DFT results

Within r2SCAN on HSE06 geometries, the Al–F complex (Al_Si–F_i) in alpha-quartz SiO2 (P3221) (charge +1, spin 1/2, about C1 symmetry, nucleus: O with 2 Si at 1.60 to 1.63 Å, 2.52 Å from the atom with the most spin) (remark: a lower, rearranged state exists; HSE06, which gave the structure, may spread the hole too far) is found to have an electric quadrupole interaction constant eQV_zz/h of O-17 of -4.29 MHz and a N↑ − N↓ in the atom's Voronoi cell of 0.107 electrons.
Within r2SCAN on HSE06 geometries, a vacancy of Hf in monoclinic HfO2 (P21/c) (charge +1, spin 1/2, about C1 symmetry, nucleus: O with 3 Hf at 2.04 to 2.10 Å, 2.82 Å from the atom with the most spin) (remark: a lower, rearranged state exists; the state is in doubt; the sign means little, as η is near 1) is found to have an electric quadrupole interaction constant eQV_zz/h of O-17 of 0.96 MHz.